First-principles data

Formula	Space group	Case	Functional	Remark	Result
amorphous In-Zn oxide (In:Zn = 2:1)	-	O atom (neighbours Zn at 2.00 Å (which has 4 O), Zn at 2.02 Å (5 O), In at 2.11 Å (6 O), In at 2.19 Å (6 O)), defect-free, quenched sample 1, 1 eV broadening, energy scale calibrated to ZnO's measured peak	r2SCAN with half a core hole	not checked against measurements; a learned potential made the glass	X-ray absorption cross-section σ at O K-edge peak 1 of 3 0.88 Mb; O K-edge XAS peak cross-section (peak 2 of 3) 0.88 Mb; O K-edge XAS peak height (absolute cross section, 3rd of 3 peaks) 0.97 Mb
a-In-Ga-O (cation ratio In:Ga = 1:5)	-	O atom (neighbours Ga at 1.85 Å (which has 4 O), Ga at 1.96 Å (5 O), In at 2.13 Å (5 O)), non-defective cell, melt-quench realization 2, spectrum broadened by 1 eV, photon energies calibrated using the experimental ZnO peak	LAK with a full core hole on r2SCAN geometries	such values missed their lab check; a learned potential made the glass	O K-edge XANES onset energy at σ = 0.25 Mb 532.06 eV; O K-edge absorption centroid position in the 528–548 eV window 538.86 eV; X-ray absorption peak energy Ep (O K edge, 1st of 3 peaks) 533.3 eV; O K-edge photoabsorption peak location (no. 2 of 3) 536.1 eV; O K-edge XAS peak energy E_peak (3rd of 3) 541.0 eV
4H-SiC	P63mc	Cl on C's site next to Sc on Si's site, 4H polytype, charge +1, spin 1/2, on the quasi-cubic site of C and the quasi-cubic site of Si, about Cs symmetry, nucleus: Si with 3 C at 1.83 to 1.84 Å, 1 Cl at 2.53 Å and 2 Si at 2.60 to 2.61 Å, with the most spin	PBEsol on HSE06 geometries	-	atomic spin population (Voronoi partitioning) 0.288 electrons
interstitial F in the coincidence interface of θ-CuAl2(001), terminated by Al, with WC-type TaN(0001), terminated by N	-	area per solute 1.08 nm², supercell with 3:15 surface cells, rotation angle 15°, in-plane strains in TaN of 0.1% and -3.7%	RPBE	not checked against measurements; an idealized interface, with no sites tried inside the TaN; it's nearly two separate defects in one place	lowest segregation energy relative to an interstitial site in bulk CuAl2 (negative = favored) -0.83 eV
O_i near the a-HfO2/a-InGa3Zn2O8 interface	-	interface 2, depth 4.1 Å into a-HfO2, CN(Hf) = 2 and CN(O) = 1 for charge 0, CN(Hf) = 5 for charge -2	hybrid DFT (HSE06)	one site in one model; not converged with the cell's size; its depth differs with its charge; this method missed its lab check	trap energy ET − EV for the 0/-2 transition, with respect to the a-InGa3Zn2O8 valence band 1.77 eV; energy from the 0/-2 transition level up to the amorphous InGa3Zn2O8 CBM 1.09 eV; trap energy ET − EV for the 0/-2 transition, with respect to the a-HfO2 valence band 1.68 eV; energy from the 0/-2 transition level up to the amorphous HfO2 CBM 3.87 eV
reactant complex of the gas-phase protolysis Rh(Me-amd)(CO)2 + HBr → RhBr(CO)2 + HMe-amd	-	singlet; HMe-amd: N,N'-dimethylacetamidine, Me-amd: N,N'-dimethylacetamidinate	r2SCAN-D4//ωB97X-D3(BJ)	not checked against measurements	H_rel (298 K, separated reactants as zero) -45.0 kJ/mol
amorphous Ga2O3	-	O atom (bonded to 3 Ga; 2.89 Å from the defect) at interstitial H (charge -1; as a hydroxyl; nearest metals Ga at 2.4 Å, Ga at 2.4 Å, Ga at 2.9 Å, Ga at 3.3 Å and Ga at 3.4 Å)	DFT (r2SCAN)	such values missed their lab check; a learned potential made the glass; metals trap two of the electrons; includes a lasting rearrangement of the glass	¹⁷O QCC (C_Q) 4.43 MHz; quadrupole asymmetry parameter η 0.63
beta-Ga2O3 (C2/m) containing 3.2×10²¹ tantalum atoms per cubic centimeter in place of 8.33% of its gallium atoms	-	periodically repeated neutral dopants, site with 6 O neighbors and point symmetry m, r2SCAN lattice constants of the pristine host, no SOC	DFT (r2SCAN)	the same calculation in HSE06 missed its lab check; dopant states pin the Fermi level, so the carrier count is an estimate	optical effective mass along a of the undoped host in the rigid-band approximation at the same electron concentration 0.547 m_e; rigid-band optical effective mass of the undoped host along the b axis at the same electron density 0.519 m_e; rigid-band optical effective mass of the undoped host along c* at the same electron density 0.518 m_e
Pca2_1 HfO2 (101) slab in vacuum (8 cation layers)	-	c as the polar axis, uptake of 3 HCl per surface in a 36 Å² cell	r2SCAN+rVV10	not checked against measurements; includes the effect of the field from its faces' net charge; it may have no barrier to the lower form; only metastable	surface excess energy per unit area relative to the parent crystal and gaseous HCl at 0 K, averaged over both sides 0.194 J m⁻²; E − E_ref (ref.: bulk monoclinic P21/c with isolated HCl at 0 K) 100.0 meV per cation; E − E_min (E_min: lowest energy found for this film) 117 meV per cation
α-cristobalite SiO2(101) with 4.9 single silanols per nm²	-	band of the C-N stretch of N bonded to C and Mo (mixed with the rock of CH3 bonded to C; skeletal bend at C bonded to three C and N; the lower in wavenumber of 2 such; one mode per cell) at the reacting site after the step O-H* + Mo(NtBu)2(NMe2)2 → O-Mo(NtBu)2(NMe2)* + HNMe2, 1.6 nm² cell	r2SCAN+rVV10	the product may have lower forms	mean length of the bonds involved in the stretch 1.452 Å; longitudinal interatomic force constant (Cartesian IFC) of the bond 14.4 eV/Å²; assigned motion's contribution to the vibrational band 31 %
a single Zr adatom at an A step (with a square microfacet) of Pt(111)	-	-	transition-state theory on r2SCAN+rVV10 with PBEsol's prefactor	this method missed its lab check on barriers; the adatom is metastable, as it's lower once it enters or rearranges the surface; the slab's magnetism may be an artefact	edge-diffusion jump rate per path along the base of the step at 25 °C 3.4 s⁻¹; edge-diffusion jump rate per path along the base of the step at 100 °C 900 s⁻¹; edge-diffusion jump rate per path along the base of the step at 250 °C 530000 s⁻¹; edge-diffusion jump rate per path along the base of the step at 400 °C 1.8e+07 s⁻¹
CH3* → CH2* + H* on Si-terminated NbSi2(10-12) with 11.7 Si/nm² preadsorbed	-	1.53 nm² surface supercell	optB88-vdW//rev-vdW-DF2	the same calculation in rev-vdW-DF2 missed its lab check on clean surfaces' barriers; the layer has a lower arrangement that the search missed	intrinsic activation energy of the surface step, from the adsorbed reactant 1.76 eV; reverse barrier referenced to the products adsorbed separately 1.81 eV; change in transition-state energy from the clean surface, with both energies relative to the gas 0.49 eV
Si in place of one Ti atom 0.2 Å below the TiN(100) surface	-	-	rev-vdW-DF2	this method missed its lab check on pure metals; reference state: run without spin, though it may be magnetic	segregation energy ΔE_seg referenced to a like site 4.2 Å beneath the surface (negative values favour this site) -0.29 eV
AlBrCl2* → AlCl2* + Br* step on Al-terminated D0₂₃-ZrAl3(110)	-	-	harmonic transition-state theory on rev-vdW-DF2	this method missed its lab check on barriers	lg(k_fwd/s⁻¹) at 200 °C 12.1; lg(k_fwd/s⁻¹) at 300 °C 12.2; lg(k_fwd/s⁻¹) at 400 °C 12.3; log10 of the backward rate constant in site⁻¹ s⁻¹ at 300 °C and unit coverages 10.9; log10 of the reactive sticking probability at 300 °C 0.0
a-Ga-Zn-O (cation ratio Ga:Zn = 5:1)	-	O atom (bonded to 2 Ga and 1 Zn; 3.58 Å from the defect) at an O vacancy (charge 0; the missing O was bonded to 3 Ga; nearest metals Ga at 1.5 Å, Ga at 1.7 Å, Ga at 2.4 Å, Ga at 3.1 Å and Ga at 3.4 Å)	DFT (r2SCAN)	such values missed their lab check; a learned potential made the glass	¹⁷O QCC (C_Q) 5.20 MHz; quadrupole asymmetry parameter η 0.46
near-interface In_P in the pseudomorphic In0.5Ga0.5As/InP(001) heterostructure	-	distance from interface 1 into InP = 5.2 Å, 4 bonds to In	DFT (r2SCAN)	one site in one model; not converged with the cell's size; the same calculation in HSE06 missed its lab check	effective correlation energy U_eff at charge state +1 0.28 eV
fluorinated MgO(111) holding 13.1 bridging F and 8.7 adsorbed HF, both per nm²	-	reaction HF(g) → HF(surface, split or whole), surface unit cell of 0.92 nm²	r2SCAN+rVV10	not checked against measurements; a rebuilt layer, which a real surface needn't reach	average reaction energy from zero to this coverage -1.29 eV; mean differential reaction energy over the coverage step from 6.6 per nm² to this coverage -1.38 eV
monoclinic zirconium oxide	-	Sr–vacancy defect pair (Sr(Zr)–Vac(O)), charge -1, spin 1/2, on the O site with 3 Zr at a mean 2.09 Å, about C1 symmetry, nucleus: Zr with 7 O at 2.04 to 2.29 Å, 3.53 Å from the atom with the most spin	hybrid DFT (HSE06)	hardly checked against measurements for such a metal; the orbital term is left out, and may be large; the isotropic part lacks core polarization	⁹¹Zr dipolar hyperfine term T (A∥ = a_iso + 2T) -0.69 MHz
alpha-beryllia	-	interstitial B atom, defects of charge +3 at 1×10²⁰ cm⁻³, no scattering by free electrons or holes, mean over crystal directions	HSE06 (partly with r2SCAN force constants) + T-matrix and Boltzmann transport	the same calculation in r2SCAN missed its lab check on dopants that give free carriers; the defect's scattering is probably a little low	suppression of the phonon thermal conductivity at 300 K 59 %; additional thermal resistivity at 300 K 3.8 m K/kW
orthorhombic titanium disilicide	Cmcm	Pt diffusion via vacancies, substituting for Ti, with an Ti vacancy partner, cell setting a < c < b, rich conditions bounded by the elemental phases or by spontaneous vacancy formation, other compounds neglected	DFT (r2SCAN)	this method missed its lab check; diffusion in real samples may be far faster	activation energy for diffusion including vacancy formation in the titanium-rich limit 6.46 eV; activation energy for diffusion including vacancy formation in the silicon-rich limit 5.05 eV
gaseous Ni(CO)2(PMe3)	-	name: dicarbonyl(trimethylphosphine)nickel	binary-encounter-Bethe (BEB) theory on G0W0 levels//ωB97X-D3(BJ)	not checked against measurements	total ionisation cross section σ_ion for 50 eV electrons 21.7 Å²; total ionisation cross section σ_ion for 70 eV electrons 23.6 Å²; total ionisation cross section σ_ion for 100 eV electrons 23.7 Å²; total ionisation cross section σ_ion for 200 eV electrons 20.0 Å²; total ionisation cross section σ_ion for 500 eV electrons 12.6 Å²; total ionisation cross section σ_ion for 1000 eV electrons 7.86 Å²
Ga_As near the HfO2/GaAs(110) interface	-	3.1 Å into the GaAs from interface 1, the upper (110) face of GaAs against HfO2, at a site bonded to 4 Ga, Fermi level at the VBM of GaAs, against α-Ga and grey As	DFT (r2SCAN)	one site in one model; not checked against measurements	E_form(q = +1) 2.12 eV; E_form(q = 0) 2.08 eV; E_form(q = -1) 2.58 eV; E_form(q = -2) 2.95 eV
ZnS	F-43m	Mg on Zn's site at the perfect screw dislocation, Burgers vector 1/2⟨110⟩, line along ⟨110⟩, core structure: shuffle set, in the middle of a six-membered ring, one defect per 15.2 Å of line	DFT (r2SCAN)	this method missed its lab check in Si	binding energy to the dislocation in charge state 0 (positive = attractive) 0.32 eV
elementary step Rh(CH2CHCH2)(CO)2* → Rh(CO)2* + CH2CHCH2* on Rh(111) at an O precoverage of 7.9 nm⁻²	-	1.01 nm² surface supercell	harmonic transition-state theory on rev-vdW-DF2	this method missed its lab check on clean surfaces' barriers; the layer rearranges into a higher form than its reference, and a lower one may exist; the search may have missed a lower arrangement of the layer; DFT didn't follow the whole path; may be too fast, as any rise to the separated fragments isn't counted	lg(k_fwd/s⁻¹) at 200 °C -6.7; lg(k_fwd/s⁻¹) at 300 °C -3.4; lg(k_fwd/s⁻¹) at 400 °C -1.1; common logarithm of the reaction probability per surface collision from the gas phase at 300 °C, layer blocking not included -5.0